At the PBE level, a (001) slab of MoW2Si6 in #21 (6.6 Å film) shows a surface energy σ of 2.06 J/m^2.
According to LDA, a (010) slab of TaGeSi in #43 (8.7 Å film) has a surface energy σ of 2.22 J/m^2.